Calculated properties

## orthorhombic In3B3N4Sb2 (Amm2, #38)
r2SCAN+D3(BJ) results
theoretical density: 5.065 g cm⁻³
nearest-neighbor distance averaged over all atoms: 1.761 Å
a: 6.126 Å
unit-cell edge length b: 2.951 Å
length of lattice vector c: 24.54 Å
average distance from the Sb site to its first coordination shell: 2.759 Å

## orthorhombic Sn2ZrHfAs2 (Ima2, #46)
r2SCAN results
theoretical density: 8.425 g cm⁻³
nearest-neighbor distance averaged over all atoms: 2.786 Å
a: 7.821 Å
unit-cell edge length b: 7.825 Å
length of lattice vector c: 16.93 Å

## orthorhombic Zn2HgMgTe4 (Ama2, #40)
HSE06 results
theoretical density: 5.673 g cm⁻³
nearest-neighbor distance averaged over all atoms: 2.698 Å
a: 8.967 Å
unit-cell edge length b: 8.972 Å
length of lattice vector c: 12.61 Å

## orthorhombic YBaGe2 (Cmcm, #63)
PBEsol results
theoretical density: 5.764 g cm⁻³
nearest-neighbor distance averaged over all atoms: 2.874 Å
a: 4.379 Å
unit-cell edge length b: 14.95 Å
length of lattice vector c: 6.539 Å
average nearest-neighbor distance at the 8-coordinate Y site: 3.077 Å

## cubic Ta2Ca2O7 (Fd-3m, #227), (001) plane strained biaxially by -2%
HSE06 results
theoretical density: 6.641 g cm⁻³
nearest-neighbor distance averaged over all atoms: 2.035 Å
min. Ta–1NN distance: 1.949 Å
longest Ta–X distance (X = first-shell neighbor): 1.967 Å
out-of-plane strain ε⊥ for the (001) orientation: 1.410 %

## hexagonal Al2Cu3W (P6_3/mmc, #194)
r2SCAN results
theoretical density: 8.990 g cm⁻³
nearest-neighbor distance averaged over all atoms: 2.470 Å
a: 4.085 Å
length of lattice vector c: 10.95 Å
average nearest-neighbor distance at the 14-coordinate W site: 2.751 Å

## C4H7N3S2 (P21/c)
HSE06+D3 results
theoretical density: 1.543 g cm⁻³
nearest-neighbor distance averaged over all atoms: 1.222 Å
a: 5.846 Å
unit-cell edge length b: 8.571 Å
length of lattice vector c: 13.86 Å
∠(a, c) of the conventional cell: 90.82 deg

## tetragonal NiCu3Zr12 (I4/mmm, #139)
r2SCAN results
theoretical density: 6.944 g cm⁻³
nearest-neighbor distance averaged over all atoms: 2.908 Å
a: 6.390 Å
length of lattice vector c: 15.74 Å
average nearest-neighbor distance at the 12-coordinate Zr site: 3.105 Å

## tetragonal AlHfN (P4/nmm, #129)
r2SCAN results
theoretical density: 9.161 g cm⁻³
nearest-neighbor distance averaged over all atoms: 2.204 Å
a: 3.157 Å
length of lattice vector c: 7.985 Å
average distance from the Al site to its first coordination shell: 2.193 Å

## orthorhombic GaFe4V3 (Pmmm, #47)
PBEsol results
theoretical density: 8.152 g cm⁻³
nearest-neighbor distance averaged over all atoms: 2.432 Å
a: 2.860 Å
unit-cell edge length b: 3.989 Å
length of lattice vector c: 7.962 Å
average distance from the Fe site to its first coordination shell: 2.587 Å

## rhombohedral Hg3MgSTe3 (R3m, #160)
r2SCAN results
theoretical density: 6.612 g cm⁻³
nearest-neighbor distance averaged over all atoms: 2.724 Å
a: 4.529 Å
length of lattice vector c: 44.15 Å
average nearest-neighbor distance at the 4-coordinate Hg site: 2.770 Å

## monoclinic NiPdZr2Si4 (Pm, #6)
r2SCAN results
theoretical density: 6.057 g cm⁻³
nearest-neighbor distance averaged over all atoms: 2.499 Å
a: 6.050 Å
unit-cell edge length b: 3.002 Å
length of lattice vector c: 6.942 Å
∠(a, c) of the conventional cell: 90.06 deg

## monoclinic Ge2H4O2SSe (Pc, #7)
HSE06+D3 results
theoretical density: 3.255 g cm⁻³
nearest-neighbor distance averaged over all atoms: 1.606 Å
a: 5.735 Å
unit-cell edge length b: 6.283 Å
length of lattice vector c: 8.649 Å
∠(a, c) of the conventional cell: 106.9 deg

## BaSrMgGa2Sb4 (Cm)
r2SCAN results
theoretical density: 5.518 g cm⁻³
nearest-neighbor distance averaged over all atoms: 2.925 Å
a: 16.64 Å
unit-cell edge length b: 4.846 Å
length of lattice vector c: 7.021 Å
∠(a, c) of the conventional cell: 111.4 deg

## tetragonal W5Ti4 (I4/mmm, #139)
r2SCAN results
theoretical density: 12.71 g cm⁻³
nearest-neighbor distance averaged over all atoms: 2.714 Å
a: 9.581 Å
length of lattice vector c: 3.163 Å
average nearest-neighbor distance at the 14-coordinate Ti site: 2.960 Å

## rhombohedral CdMgSSe (R3m, #160)
r2SCAN results
theoretical density: 3.997 g cm⁻³
nearest-neighbor distance averaged over all atoms: 2.526 Å
a: 4.176 Å
length of lattice vector c: 40.90 Å
average nearest-neighbor distance at the 4-coordinate Cd site: 2.590 Å

## rhombohedral PtSnTiTe6 (R3, #146)
r2SCAN+D3(BJ) results
theoretical density: 7.291 g cm⁻³
nearest-neighbor distance averaged over all atoms: 2.741 Å
a: 7.083 Å
length of lattice vector c: 17.73 Å
average nearest-neighbor distance at the 3-coordinate Te site: 2.820 Å

## RbVN2 (Fd-3m)
PBEsol results
theoretical density: 3.916 g cm⁻³
nearest-neighbor distance averaged over all atoms: 2.190 Å
a: 8.231 Å
average nearest-neighbor distance at the 20-coordinate Rb site: 3.473 Å

## monoclinic Ni2Cd2MgO5 (Cm, #8)
PBEsol results
theoretical density: 6.100 g cm⁻³
nearest-neighbor distance averaged over all atoms: 1.968 Å
a: 11.80 Å
unit-cell edge length b: 3.350 Å
length of lattice vector c: 8.293 Å
∠(a, c) of the conventional cell: 132.2 deg

## orthorhombic ZnCu2GeS3Te (Aem2, #39)
r2SCAN results
theoretical density: 4.954 g cm⁻³
nearest-neighbor distance averaged over all atoms: 2.316 Å
a: 7.796 Å
unit-cell edge length b: 7.686 Å
length of lattice vector c: 10.94 Å

## rhombohedral In2SnSe4 (R-3m, #166), ordered R-3m structure with 20% unlike-atom pairs
r2SCAN+rVV10 results
theoretical density: 6.117 g cm⁻³
nearest-neighbor distance averaged over all atoms: 2.743 Å
a: 4.001 Å
length of lattice vector c: 78.05 Å

## orthorhombic AlB4As3P2 (Fmm2, #42)
r2SCAN+rVV10 results
theoretical density: 3.005 g cm⁻³
nearest-neighbor distance averaged over all atoms: 1.927 Å
a: 3.390 Å
unit-cell edge length b: 7.729 Å
length of lattice vector c: 30.11 Å
average distance from the As site to its first coordination shell: 1.953 Å

## Sc2Rh4SnGe (P4/nmm)
r2SCAN results
theoretical density: 9.213 g cm⁻³
nearest-neighbor distance averaged over all atoms: 2.707 Å
a: 4.264 Å
length of lattice vector c: 13.74 Å
average nearest-neighbor distance at the 12-coordinate Rh site: 2.831 Å

## GaAlNSb (Cm), Cm order with 50% unlike pairs
r2SCAN results
theoretical density: 5.254 g cm⁻³
nearest-neighbor distance averaged over all atoms: 2.129 Å
a: 12.12 Å
unit-cell edge length b: 7.355 Å
length of lattice vector c: 8.901 Å
∠(a, c) of the conventional cell: 132.2 deg

## tetragonal Al4PtNiIr4Mn2Ti4 (I-42m, #121)
r2SCAN results
theoretical density: 10.90 g cm⁻³
nearest-neighbor distance averaged over all atoms: 2.576 Å
a: 5.966 Å
length of lattice vector c: 12.25 Å
average nearest-neighbor distance at the 14-coordinate Ti site: 2.780 Å

## tetragonal Ag3Nb (P4/nmm, #129)
r2SCAN results
theoretical density: 9.924 g cm⁻³
nearest-neighbor distance averaged over all atoms: 2.838 Å
a: 2.838 Å
length of lattice vector c: 17.30 Å
average nearest-neighbor distance at the 12-coordinate Nb site: 2.952 Å

## tetragonal Y3Mg5 (I4/mmm, #139)
r2SCAN results
theoretical density: 3.076 g cm⁻³
nearest-neighbor distance averaged over all atoms: 3.196 Å
a: 5.246 Å
length of lattice vector c: 15.23 Å
average distance from the Y site to its first coordination shell: 3.424 Å

## orthorhombic SnIn2La6Ge (F222, #22)
r2SCAN results
theoretical density: 6.669 g cm⁻³
nearest-neighbor distance averaged over all atoms: 3.166 Å
a: 7.468 Å
unit-cell edge length b: 9.791 Å
length of lattice vector c: 17.09 Å
average nearest-neighbor distance at the 8-coordinate Sn site: 3.276 Å

## orthorhombic CuInCaS3 (Cmcm, #63)
r2SCAN results
theoretical density: 4.405 g cm⁻³
nearest-neighbor distance averaged over all atoms: 2.458 Å
a: 3.791 Å
unit-cell edge length b: 12.33 Å
length of lattice vector c: 10.15 Å
average nearest-neighbor distance at the 6-coordinate In site: 2.662 Å

## hexagonal V3Hf2N5 (P-6m2, #187)
PBEsol results
theoretical density: 9.939 g cm⁻³
nearest-neighbor distance averaged over all atoms: 2.111 Å
a: 2.863 Å
length of lattice vector c: 13.65 Å
average nearest-neighbor distance at the 6-coordinate Hf site: 2.238 Å

## tetragonal Ta6W (I4/mmm, #139)
r2SCAN results
theoretical density: 16.96 g cm⁻³
nearest-neighbor distance averaged over all atoms: 2.833 Å
a: 3.278 Å
length of lattice vector c: 23.13 Å
average nearest-neighbor distance at the 8-coordinate Ta site: 2.854 Å

## CuClI (P-1), P-1 order with 62% unlike pairs
PBEsol results
theoretical density: 4.599 g cm⁻³
nearest-neighbor distance averaged over all atoms: 2.363 Å
a: 6.450 Å
unit-cell edge length b: 7.036 Å
length of lattice vector c: 8.110 Å